DFT-HSE06 gives a gate stack of 3.2 nm HfO2 on 1.6 nm SiO2 with isolated Zr dopants in the HfO2 a binding energy of 0.000 eV.

CCSD(T) embedded in MP2 and periodic PBE-D3 predicts that N2 on NaF(001) at −2% strain has a binding energy of 0.0738 eV.

CCSD(T) embedded in MP2 and periodic PBE-D3 predicts that C2H4 adsorbed at the Ca site of MgO(001) under −3% strain has a binding energy of 0.346 eV.

CCSD(T) embedded in MP2 and periodic PBE-D3 gives CH4 adsorbed at the Ca site of MgO(001) under +2% strain a binding energy of 0.166 eV.

VASP (PBE-D3) predicts that H2O on the +2%-strained LiF(001) surface has a binding energy of 0.323 eV.

CCSD(T) embedded in MP2 and periodic PBE-D3 gives PH3 bound to the Zn atom in the MgO(001) surface a binding energy of 0.222 eV.

PySCF (PBE0-D3 in an embedded cluster) gives H2O on the +0.5%-strained MgO(001) surface a binding energy of 0.607 eV.